Computed values

formula  symmetry  case  functional  remark  result
Cd2ZnSe3  Imm2  -  strained cells' stresses (r2SCAN+rVV10)  -  longitudinal modulus C_L as entered in AMSET 83 GPa
rhombohedral Fe5Co2  R-3m  -  r2SCAN+rVV10  -  formation energy per atom -0.15 eV/atom
tetragonal Y4AgIn3  P4/mmm  -  DFT (r2SCAN)  the magnetic order is undecided  magnetic moment per atom 0.02 μB/atom
SnS2O6F2  P21/c  -  r2SCAN+rVV10  -  mass per unit volume 3.38 g cm⁻³; E_hull (compound itself excluded from the hull) 47 meV atom⁻¹; E_coh 4.20 eV/atom
LiMn3O6  Cm  -  DFT (r2SCAN)  -  compression modulus 138 GPa
Ruddlesden–Popper Sr3Zr2O7  Cmc21  -  DD-RSH-CAM with spin-orbit coupling  -  theoretical DD-RSH-CAM direct–fundamental gap difference E_g,dir − E_g 0.04 eV
ilmenite-type zinc metastannate  R-3  -  DFT (r2SCAN)  without LO-TO splitting  top zone-centre optical mode 633 1/cm
Sr2ZnGe2O7 melilite  -  -  AMSET without the carriers' screening of phonons (r2SCAN's bands fitted to HSE06's, with spin-orbit coupling)  -  polar optical phonon (POP) fraction of intrinsic electron scattering at 900 K 100 %; thermoelectric power factor (PF) anisotropy ratio, best/worst axis, with electron doping optimised for the best axis (AMSET, T = 900 K) 1.1; maximum n-type power factor along the best axis at 900 K (AMSET) 2.0 μW/(cm K²); σ (AMSET, n_e = 10¹⁹ cm⁻³, T = 900 K) 9 S/cm; μ_e (n = 10¹⁹ cm⁻³, 900 K, AMSET) 6 cm²/(V s)
rhombohedral HgAlSbTe  R3m  (11-20)-oriented surface  r2SCAN+rVV10  -  surface energy σ 0.46 J/m^2
hexagonal Mg6GaGe2  P-62m  -  G0W0@r2SCAN  -  G0W0 quasiparticle lifetime of electrons 2 eV above the Fermi level 13.5 fs; G0W0 electron inelastic scattering length at 2 eV 10.1 nm; G0W0 electron inelastic scattering length at 5 eV 2.0 nm; G0W0 quasiparticle lifetime of holes 2 eV below the Fermi level 4.6 fs; hole IMFP at 2 eV (G0W0) 4.0 nm
monoclinic BiInS3  P21/m  -  r2SCAN+rVV10  -  formation energy per atom -0.59 eV/atom
tetragonal Y2MgGa2  P4/mbm  (310)-oriented surface  DFT (PBEsol)  -  work function Φ 3.69 eV
KTi4Se8  R-3m  -  r2SCAN+rVV10  -  formation energy per atom -1.36 eV/atom
tetragonal Zr2TiO6  P42/mnm  -  r2SCAN, of the electrons alone, at long wavelengths  -  Δn 0.138; n 2.311
monoclinic MgZnPN3  Cc  -  hybrid DFT (HSE06)  -  theoretical minimum direct band gap 5.59 eV
tetragonal BaAgO2  P4/mmm  wavelength: 633, thickness: 10  DFT (PBEsol)  -  polarised reflectance contrast ΔR at 633 nm 28 points; average 400–700 nm optical absorption per particle volume for a small spherical nanoparticle in water 23.0 μm² per μm³; average 700–1350 nm optical absorption per particle volume for a small spherical nanoparticle in water 16.1 μm² per μm³; avg. imaginary dielectric constant from band-to-band transitions (800–2500 nm) 0.7
Mg3ZnTe4  I-42m  -  r2SCAN+rVV10  -  compression modulus 42 GPa
orthorhombic ZrTiCo  Imma  -  DFT (r2SCAN)  -  avg. imaginary dielectric constant from band-to-band transitions (800–2500 nm) 46.1; average 700–1350 nm optical absorption per particle volume for a small spherical nanoparticle in water 3.58 μm² per μm³; average 400–700 nm optical absorption per particle volume for a small spherical nanoparticle in water 11.2 μm² per μm³
La2SeS2  P-3m1  (01-13) surface  r2SCAN+rVV10  -  surface energy σ 0.75 J/m^2
AgCuZnGeTe4  I-4  -  HSE06+D3  -  theoretical VBM–CBM gap 0.49 eV
chalcopyrite MgSnP2  -  -  G0W0@r2SCAN  -  G0W0 onset of fast impact ionisation for electrons 5.19 eV; theoretical G₀W₀ bandgap E_g entering the impact ionisation rates 2.32 eV; G0W0 electron lifetime at 15 eV above the CBM 0.45 fs
hexagonal Ca3(BO3)As  P63/mmc  temperature: 300, mass of: Ca, mass: 137.3  Boltzmann equation in r2SCAN, with Ca's mass set to 137.3  -  coherence fraction κ_C/(κ_P + κ_C) at 300 K from r2SCAN BTE calculations with one element's mass modified 7.70 %; four-phonon contribution to the total scattering rate of heat-carrying phonons at 300 K with one element's mass modified (BTE, r2SCAN) 7.5 %; mean free path above which phonons carry half of the heat at 300 K (Boltzmann transport equation, r²SCAN, altered mass for one element) 28.0 nm; κ_ph,a (300 K, r2SCAN BTE, modified mass for one atomic species) 2.07 W/m-K; phonon thermal conductivity along the b axis at T = 300 K from r²SCAN Boltzmann transport calculations with the mass of one atomic species modified 2.07 W/m-K; κ_L along c at 300 K (r2SCAN BTE, mass of one atomic species changed) 2.43 W/m-K
hexagonal Sm3CuGeS7  P63  -  DFT (r2SCAN)  -  volume 21.3 Å³/atom
epsilon-dititanium nitride  P42/mnm  -  G0W0@r2SCAN  -  G0W0 quasiparticle lifetime of electrons 2 eV above the Fermi level 5.5 fs; G0W0 electron inelastic scattering length at 2 eV 1.3 nm; G0W0 electron inelastic scattering length at 5 eV 0.2 nm; G0W0 quasiparticle lifetime of holes 2 eV below the Fermi level 3.6 fs; hole IMFP at 2 eV (G0W0) 1.03 nm